First-principles data

When an H atom (neighbours Ga at 1.56 Å (which has 4 O); nearest O at 2.62 and 2.68 Å) at an O vacancy holding one H (charge -1; as H on metal; the missing O was bonded to 1 In and 3 Ga; nearest metals Ga at 2.0 Å, Ga at 2.2 Å, Ga at 2.5 Å, In at 2.5 Å and In at 2.9 Å) in InGaZnO₄ (amorphous) is calculated with r2SCAN (remark: such values missed their lab check, which had only other elements; a learned potential made the glass; metals trap two of the electrons, and in HSE06 such forms are almost never as stable as charge +1), the electric quadrupole coupling constant C_Q of the ²H nucleus is 0.075 MHz and the ηQ is 0.04.